First-principles data

ordered In₀.₂₅Ga₀.₇₅Se in P3m1, neutral Se vacancy (site 2 of 4), 32-atom cell, from the pure elements by vdW-DF (remark: doubtful: it includes the strain energy of another functional's geometry) => E_form 2.4 eV
TaNbN in P31m, neutral N interstitial, 27-atom cell, from the pure elements by r²SCAN => E_form -1.4 eV
NbMoN₂ in Pmm2, neutral Nb-on-Mo antisite defect, 32-atom cell, from the pure elements by SevenNet-0 (machine-learned potential) => E_form -1.3 eV
Mg₆SeSTe₄ in C2/m, neutral Te vacancy (site 2 of 2), 36-atom cell, from the pure elements by PBEsol => E_form 2.8 eV
InNa₃O₂ in Pmmm, neutral O vacancy (next to 2 In and 4 Na), 24-atom cell, from the pure elements by MACE-MPA-0 (machine-learned potential) => E_form 1.9 eV
BaPd₂As₂ in P2/m, neutral Ba vacancy, 30-atom cell, from the pure elements by PET-OMat-S (machine-learned potential) (remark: doubtful: it relaxed to a cell whose proportions differ from the given one's by over 8%) => E_form 3.4 eV
SnSi₂Ge₃ in P3m1, neutral interstitial H, 48-atom cell, from the pure elements by PBEsol => E_form 0.8 eV
RuCuAl₄ in R3̄m, neutral Cu-on-Ru antisite defect, 24-atom cell, from the pure elements by PBE => E_form 0.4 eV
ordered PtGe₀.₅Si₀.₅ in Pmc2₁, neutral Pt vacancy (next to 4 Ge, 4 Pt and 2 Si), 32-atom cell, from the pure elements by LDA => E_form 1.4 eV
Y₂TaNbO₈ in C2, neutral Nb-on-Y antisite defect (site 1 of 2), 24-atom cell, from the pure elements by PBEsol => E_form 5.4 eV
corundum-type indium oxide in R3̄c, neutral In vacancy, 30-atom cell, O-rich by SevenNet-0 (machine-learned potential) => E_form 3.9 eV
In₂GaAs₃ in I4̄m2, neutral In vacancy, 30-atom cell, from the pure elements by MACE-MPA-0+D3(BJ) (machine-learned potential) => E_form 1.9 eV
Ge₂SiC in P4̄m2, neutral Ge-on-Si antisite defect, 32-atom cell, from the pure elements by PBEsol => E_form 0.1 eV
pyrite-type palladium diselenide, neutral Pd-on-Se antisite defect, 24-atom cell, Pd-rich by revPBE (remark: doubtful: it includes the strain energy of another functional's geometry) => E_form 0.3 eV
InAlCTe in R3m, neutral In vacancy, 28-atom cell, from the pure elements by PET-OMat-S (machine-learned potential) => E_form 4.0 eV
Ge7SeTe6 in R3, neutral Se-on-Te antisite (site 1 of 2), 28-atom cell, from the pure elements by PET-OMat-S (machine-learned potential) => E_form -0.2 eV
orthorhombic chromium monoboride, neutral Cr vacancy, 24-atom cell, Cr-rich by LDA (remark: doubtful: it includes the strain energy of another functional's geometry) => E_form 2.9 eV
NaAlGe in P4/nmm, neutral Ge vacancy, 24-atom cell, from the pure elements by PET-OMat-S (machine-learned potential) => E_form 1.6 eV
NbCo₂Al in P4/mmm, neutral Al-on-Nb antisite defect, 32-atom cell, from the pure elements by rSCAN (remark: doubtful: it includes the strain energy of another functional's geometry) => E_form -0.2 eV
γ-copper(I) iodide in F4̄3m, neutral I vacancy, 32-atom cell, I-rich by PBEsol => E_form 2.7 eV
Sc3InAl2N6 in C2, neutral Al vacancy (site 2 of 2), 36-atom cell, from the pure elements by MACE-MPA-0 (machine-learned potential) => E_form 5.4 eV
ordered ZnSe₀.₅S₀.₅ in P3m1, neutral S-on-Se antisite defect (site 1 of 2), 32-atom cell, from the pure elements by r²SCAN => E_form -0.3 eV
SiCO₄ in C222₁, neutral O vacancy (site 2 of 2), 24-atom cell, from the pure elements by LDA (remark: doubtful: it includes the strain energy of another functional's geometry) => E_form 4.9 eV
BSbO₄ in I4̄, neutral interstitial Li, 24-atom cell, from the pure elements by PET-OMat-S+D3(BJ) (machine-learned potential) => E_form -2.7 eV